DFT results

Compound  Symmetry  expt.  Functional  Shear modulus [GPa]  Young's modulus [GPa]  Poisson ratio  Density [g/cm³]  Hydrostatic bulk modulus [GPa]  Universal anisotropy index
Ni5Si2  Cccm, orthorhombic  Ni5Si2 (hexagonal, P321): density 7.58 g/cm³  DFT-r2SCAN  62.3  171  0.37  7.66  220  1.4
Ti6InAl  P-6m2  -  DFT-r2SCAN  45.2  119  0.32  5.12  109  0.82
AuCuPd6  P4/mmm, tetragonal  -  DFT-r2SCAN  49.3  135  0.37  12.6  175  1.5
GaCo3  Pmmn, orthorhombic  -  DFT-r2SCAN  59.7  162  0.36  9.01  191  1.0
V2O4B  P21/c, monoclinic  -  r²SCAN+U  65.4  174  0.33  4.29  165  0.94
In2Ni  Fm-3m, cubic  -  DFT-r2SCAN  40.6  106  0.31  8.18  92.4  0.04
Sn3CaS4  Cmmm, orthorhombic  -  DFT-r2SCAN  32.5  82.4  0.27  4.46  59.3  1.5
Y2RhSe  Cmcm  -  DFT-r2SCAN  37.4  98.0  0.31  6.51  85.8  0.74
CrTa4  I4/m, tetragonal  -  DFT-r2SCAN  58.4  160  0.37  15.3  210  0.13
Ba4Si3Br2  P21/c, monoclinic  -  r²SCAN+rVV10  17.6  45.1  0.28  4.60  34.2  0.28
Cu8PdSc3  P3m1, trigonal  -  DFT-r2SCAN  50.4  134  0.33  7.35  128  0.11
In2Pd4MgSc  R-3m, rhombohedral  -  DFT-r2SCAN  41.2  112  0.35  8.83  126  1.6
PtNi3  Cmcm, orthorhombic  -  DFT-r2SCAN  69.8  189  0.35  12.9  212  2.4
LaCuF6  R-3  -  DFT-r2SCAN  14.0  34.6  0.24  4.55  20.4  17
Os2ErSi2  I4/mmm, tetragonal  -  DFT-r2SCAN  90.0  232  0.29  12.2  184  0.16
Ru5Mn2Cr  Cm, monoclinic  -  DFT-r2SCAN  109  279  0.28  10.3  207  0.22
TmSeO3F  P21/c, monoclinic  -  DFT-r2SCAN  50.7  125  0.23  6.74  71.8  0.62
Zr3Y  Pmmn, orthorhombic  -  DFT-r2SCAN  40.7  104  0.27  5.94  76.5  0.05
MnSiTe3  R-3, rhombohedral  -  r²SCAN+rVV10  13.8  35.9  0.30  5.50  25.1  3.5
α-manganese pyrovanadate  -  Mn2V2O7 (thortveitite type, C2/m): density 3.79 g/cm³ (pycnometry)  r²SCAN+U  34.3  90.8  0.32  3.83  82.9  0.41
SrCaSi  P4/nmm  -  DFT-r2SCAN  20.9  52.1  0.25  2.75  34.3  0.41
Sn3IrLa2  Cm, monoclinic  -  DFT-r2SCAN  27.1  72.2  0.33  8.62  69.2  0.95
Ag2MgInS4  I-4  -  DFT-r2SCAN  10.4  29.4  0.42  4.23  59.0  3.0
HfZr2PtAu2Al3  Amm2  -  DFT-r2SCAN  77.1  199  0.29  10.5  155  0.32